Computed values

PBEsol against the same mixture relaxed again run on NiPd4In5 [P4/mmm, tetragonal], compare: mixture finished: ΔE vs. competing-phase mixture (PBEsol) = 14 meV/atom
PBEsol against the same mixture relaxed again run on Ni3InGe2 [P6/mmm, hexagonal], compare: mixture finished: ΔE vs. competing-phase mixture (PBEsol) = -6 meV/atom